Computed values

[HSE06-D3(BJ)//r2SCAN+rVV10] (10-14) surface of CoCl2, reaction Co(C2H5)2* → Co vacancy + Co(C2H5)2(g) at a top Co atom (originally bonded to 5 Cl), 1.49 nm² surface cell (remark: not checked against measurements; another spin state is close in energy; its electronic state is in doubt): desorption energy of the volatile etch product = 1.90 eV
[transition-state theory on r2SCAN+rVV10] pristine Ru(0001), (2,4-dimethylpentadienyl)(ethylcyclopentadienyl)ruthenium adsorbed on a full inhibitor layer of bis(dimethylamino)dimethylsilane (bound by SiMe2(NMe2)2 → SiC6H17N2* + ½ H2; 1.9 per nm²), 1.57 nm² supercell (remark: not checked against measurements; with estimated vibrations): molecular desorption activation energy from the local Arrhenius slope at 250 °C = 0.71 eV, log10(A_des / s⁻¹) for molecular desorption at 250 °C = 18.9, log10 of the first-order rate constant for molecular desorption in s⁻¹ at 150 °C = 10.5, log10 of the first-order rate constant for molecular desorption in s⁻¹ at 250 °C = 12.1
[detailed balance with unit sticking on RPBE//rev-vdW-DF2] RhCl(PF3)2 adsorbed on the Rh(111) surface (remark: the same calculation in rev-vdW-DF2 missed its lab check on binding energies): log10 of the thermal desorption rate constant k_des in s⁻¹ at 200 °C = 3.2, log10 of the thermal desorption rate constant k_des in s⁻¹ at 300 °C = 5.8, log10 of the thermal desorption rate constant k_des in s⁻¹ at 400 °C = 7.6
[r2SCAN] •N=Si2 center near the Si3N4 interface with polar GaN surfaces, 2.7 Å into the amorphous Si3N4 from interface 1, the Ga face, (0001), of GaN against Si3N4, total charge 0, reaction: N• + H2 → N-H + H (remark: one path at one site in one model; the released atom ends up bonded, not free; not checked against measurements): ΔEIS vs. DB⁰ + H2(g) = 0.86 eV, apparent reaction barrier measured from the isolated neutral dangling bond and gaseous H2 = 1.19 eV, ΔEFS vs. DB⁰ + H2(g) = -0.61 eV, asymptotic reaction energy (separated reactants to separated products) = 0.04 eV
[PBE0-D3(BJ)] gas-phase reaction GeCl(NH2)3 → GeCl(NH2)2 + NH2 (remark: not checked against measurements): BDE at 298 K = 350.4 kJ mol⁻¹, reaction entropy at 298 K and 1 bar = 172 J/(mol K)
[RPBE//r2SCAN+rVV10] initially unpassivated, dimerized germanium (100) in the buckled p(2×2) structure, after adsorbing 3.1 bromine atoms per nm², reaction Br(g) → Br(surface), 1.28 nm² surface cell (remark: r2SCAN+rVV10 missed its lab check on metals): mean ΔE_rxn from zero up to this coverage = -2.63 eV
[HSE06 on r2SCAN geometries] low-density amorphous InGaZnO4 (5.24 g/cm³), O atom (bonded to 1 In and 2 Ga; 3.87 Å from the defect) at an O vacancy holding two H (charge +2; as one H on metal and a hydroxyl; the missing O was bonded to 2 In and 2 Zn; nearest metals Zn at 1.9 Å, Zn at 2.0 Å, In at 2.3 Å, In at 2.7 Å and Ga at 3.5 Å) (remark: such values missed their lab check; a learned potential made the glass): ¹⁷O quadrupole coupling C_Q (eQV_zz/h) = 4.47 MHz
[transition-state theory on HSE06-D3(BJ)//r2SCAN+rVV10 with a CCSD(T) cluster correction] hydrogen-terminated Si(110) surface, reaction H* + H* → H2(g) (recombinative desorption) at two bonded surface atoms (Si-H and Si-H), 1.25 nm² surface cell (remark: r2SCAN+rVV10 missed its lab check on barriers): log10[k(400 °C)/s⁻¹] = -9.0, log10[k(600 °C)/s⁻¹] = -3.8, log10[k(800 °C)/s⁻¹] = -0.6, log10[k(1000 °C)/s⁻¹] = 1.7
[ωB97M-V//ωB97X-D3(BJ)] the gas-phase ion-pair formation e⁻ + CoCl2(tmeda) → CoCl(tmeda)⁺ + Cl⁻ + e⁻, tmeda: tetramethylethylenediamine (remark: not checked against measurements): reaction threshold energy from thermochemistry at 0 K = 6.20 eV
[scalar-relativistic r2SCAN] pair of neutral Fe and Ni atoms in vacuum, lowest state found, head-on (180° c.m. scattering), c.m. energies (remark: not checked against measurements): minimum interatomic separation R_min in a collision at 1000 eV = 0.521 Å, minimum interatomic separation R_min in a collision at 3000 eV = 0.3694 Å
[HSE06] wurtzite ZnO doped with 16.7% Cd on the cation sites, σ = 0, single SQS configuration, Zn40Cd8O48 (remark: not checked against measurements): longitudinal wave velocity along the c axis at constant electric displacement = 6.02 km s⁻¹
[one-shot HSE06 on r2SCAN+rVV10 orbitals and geometries] M-phase (P21/c) ZrO2 (110) film with 8 layers of metal ions and vacuum on both sides, relaxed in-plane lattice parameters, as-cut surface areas, clean surfaces (remark: not checked against measurements; the k-mesh can miss a band edge): average bulk-based EA of the two surfaces = 1.58 eV
[HSE06 on r2SCAN geometries] 3C-SiC (F-43m) containing 1.8×10²¹ cm⁻³ of substitutional Bi_C (3.7% of the C sublattice), regularly spaced neutral dopants, constrained to the pristine r2SCAN cell, no SO coupling (remark: not checked against measurements; the valence band edge is ill-defined): computed mean energy of the Bi p level in the gap (above the valence band edge) = 0.71 eV, computed bottom of the Bi p level in the gap (above the valence band edge) = 0.57 eV, computed top of the Bi p level in the gap (above the valence band edge) = 0.81 eV, occupation of the Bi p level between the VBM and CBM = 100 %, share on Bi of the Bi p level in the gap = 31 %
[HSE06] bixbyite diindium trioxide (Ia-3, cubic), germanium–nitrogen defect pair (GeIn–NO), charge +3, spin 1/2, on the In site with 6 O at a mean 2.19 Å, about C1 symmetry, nucleus: N with 1 O at 1.35 Å and 1 Ge at 1.87 Å, part of the defect and with the most spin: ¹⁴N HFC principal value Aii (lowest in magnitude) = -4.08 MHz, ¹⁴N principal hyperfine coupling constant (middle by magnitude) = -7.12 MHz, ¹⁴N HFC tensor principal value of greatest magnitude = 103 MHz, core spin-polarisation contribution to the ¹⁴N Fermi contact term = -36.6 MHz
[PBEsol] GaN (P63mc), wurtzite structure, under a constant hydrostatic tension of 2 GPa, in tension along [2-1-10], other stresses relaxed, stress and strain counted from the hydrostatic state (remark: not checked against measurements): theoretical tensile strength, taken at the first true-stress peak = 36.1 GPa, ε_eng at peak tensile stress = 25 %
[PBEsol] rutile TiO2 with 1 Zr for Ti in 16 formula units, stress-free, space group Fmm2 (remark: not checked against measurements): computed VBM–CBM gap = 1.91 eV
[r2SCAN-D4/SMD//B3LYP-D4] Si(OH)F-Si bond cleavage on model Si(100) (edge of a Si10 cage, H caps, etchant: OH⁻, solvent: water), associative attack at 1 molar etchant, with 3 more water molecules included explicitly (remark: this method missed its lab check): ΔG(separated reactants → reactant complex) at 25 °C = -34.3 kJ mol⁻¹, first transition-state free energy with respect to infinitely separated reactants (silicon–oxygen bond formation and hydrogen transfer, 25 °C) = 27.3 kJ mol⁻¹, Gibbs free energy of the first intermediate (adduct) relative to the separated reactants at 25 °C = -30.7 kJ mol⁻¹, free energy of the Si–Si cleavage transition state TS2 at 25 °C relative to the reactants at infinite separation = -23.8 kJ mol⁻¹, free energy of intermediate 2, with the bond cleaved and a new group on the centre, relative to the isolated reactants at 25 °C = -45.3 kJ mol⁻¹, Gibbs free energy change at 25 °C from the isolated reactants to the third transition state (transfer of hydrogen) = -43.9 kJ mol⁻¹
[r2SCAN on HSE06 geometries] monoclinic gallium sesquioxide, fluorine–vacancy defect pair (FO–VGa), charge 0, spin 1, on the Ga site with 4 O at a mean 1.84 Å and the O site with 3 Ga at a mean 1.91 Å, about C1 symmetry, nucleus: O with 3 Ga at 1.87 to 2.01 Å, 3.18 Å from the atom with the most spin (remark: in a test radical the isotropic part was over 25% off the all-electron value): isotropic part of the ¹⁷O hyperfine tensor = -38.4 MHz, anisotropic part b of the ¹⁷O hyperfine interaction (A∥ = a_iso + 2b) = -38.6 MHz
[r2SCAN+rVV10] initially bare β-Si3N4(10-10), after adsorbing 2.3 HCl per nm², 1.32 nm² cell (remark: a rebuilt layer, which a real surface needn't reach; from a provisional projection): back-bond strength as mean ICOHP before modification, N–Si bonds that stay intact at surface N bonding to 1 added H = -10.63 eV, ICOHP_avg,after of retained N–Si back bonds for surface N coordinated by 1 added H = -8.63 eV
[r2SCAN+rVV10] initially bare Ir(111), after adsorbing 3.9 H per nm², reaction 1/2 H2(g) → H(surface), 0.76 nm² cell (remark: this method missed its lab check): mean ΔE_rxn from zero up to this coverage = -0.62 eV, mean energy change of the reaction on going from 1.3 nm⁻² to this coverage = -0.62 eV
[r2SCAN+rVV10] initially unpassivated platinum (111) surface with hydrogen adsorbed to an areal density of 5.0 atoms/nm², reaction 1/2 H2(g) → H(surface), 0.80 nm² surface cell (remark: this method missed its lab check; r2SCAN+rVV10's magnetism here may be an artefact): mean ΔE_rxn from zero up to this coverage = -0.56 eV, mean energy change of the reaction on going from 3.7 nm⁻² to this coverage = -0.54 eV
[rev-vdW-DF2] PH adsorbate on RuAl(100), Al-terminated (remark: this method missed its lab check): ΔEf [PH3(g)/H2(g) reference] = -0.82 eV
[r2SCAN] wurtzite GaN doped with 41.7% In on the cation sites, σ = 0, single SQS configuration, Ga28In20N48 (remark: not checked against measurements): lattice parameter a = 3.334 Å, c lattice parameter = 5.408 Å
[B3LYP-D4/C-PCM] the first transition state in the aqueous cleavage of the Si-O bond of Si(OH)3-OSi(OH)3 (a cluster model of SiO2) by H3PO4, 3 further explicit waters, etchant at 1 mol/L, associative path; at this point: Si-O forms: Si(central)–O(leaving) bond length = 1.636 Å, magnitude of the imaginary wavenumber = 104 cm⁻¹, forming Si–O bond distance = 2.243 Å, ∠(forming bond, bond to LG) = 81 deg
[ωB97M-V//ωB97X-D3(BJ)] gas-phase ion-pair formation e⁻ + TiF(NMe2) → TiF⁺ + NMe2⁻ + e⁻ (remark: not checked against measurements; unsure, as CCSD(T) disagrees): reaction threshold energy from thermochemistry at 0 K = 9.80 eV
[HSE06-D3(BJ)//r2SCAN+rVV10] clean GaN(0001)-2×2 with Ga adatoms, strained by −3.0% in its plane, neutral In atom on Ga's site, 0.99 nm² surface cell (remark: r2SCAN+rVV10 missed its lab check): segregation energy from the fifth atomic layer to an adatom's place (negative if favourable) = -1.72 eV, segregation energy from the fifth atomic layer to the top atomic layer (a site that bears an adatom) (negative if favourable) = -0.88 eV, segregation energy from the fifth atomic layer to the top atomic layer (a threefold site) (negative if favourable) = -0.65 eV, segregation energy E_seg in the third atomic layer relative to the fifth (negative if favourable) = -0.01 eV
[HSE06] wurtzite zinc monoxide (P63mc, hexagonal), zinc vacancy (VZn), charge 0, spin 1, about Cs symmetry, nucleus: O with 4 Zn at 1.95 to 1.99 Å, 3.02 Å from the atom with the most spin, mean of 2 alike: Np↑ − Np↓ in the atom's PAW sphere = 0.030 electrons
[PBE0-D3(BJ)//ωB97X-D3(BJ)] the gas-phase dissociative electron attachment e⁻ + GeMe3(SiH3) → GeMe3 + SiH3⁻ (remark: not checked against measurements): reaction threshold energy from thermochemistry at 0 K = 1.77 eV
[CCSD(T)//ωB97X-D3(BJ)] loss of OH from Os(OH)4 to give Os(OH)3 in the gas phase (remark: not checked against measurements; a ground state's spin is unsure): bond dissociation energy (BDE) at 0 K = 3.16 eV
[HSE06] wurtzite aluminium nitride (P63mc, hexagonal), magnesium–vacancy defect pair (MgAl–VAl), ground-state structure at each charge state q (remark: the spin is unsure; not checked against measurements): relaxation volume in charge state -1 with the Fermi level at the valence band maximum = 9.1 Å^3, defect relaxation volume in charge state -1 at EF = E_CBM = 2.1 Å^3, biaxial strain coefficient of the formation energy ((001) plane, tensile strain positive) in charge state -1, Fermi energy at the valence-band maximum = -303 meV/%, minimum ∂E_form/∂ε over orientations, uniaxial tension along [100] with lateral relaxation, charge state -1, Fermi level at Ev = -111 meV/%, maximum strain derivative of the defect formation energy over orientations, uniaxial tension along [100], charge state -1, Fermi level at the VBM = -106 meV/%
[r2SCAN+rVV10] polar orthorhombic (Pca21) ZrO2 with Sc on 6.25% of the cation sites and F on 3.12% of the anion sites, stress-free, one quasi-random Zr30Sc2O62F2 cell, single domain, axis 1 the long one and 3 along the polarization as counted from fluorite: frozen-ion piezoelectric constant e33 = 0.62 C/m², internal-strain term of e33 = -2.13 C/m², clamped-ion elastic modulus C33 = 416 GPa
[HSE06+rVV10 on r2SCAN+rVV10 geometries] one Sn atom on free-standing monolayer 1H-WS2 with two neighbouring empty S columns (remark: the same calculation in r2SCAN+rVV10 missed its lab check): ETS (through-sheet penetration, free atom = 0) = -0.78 eV, energy of the penetration transition state referenced to the adatom on the pristine sheet = 0.21 eV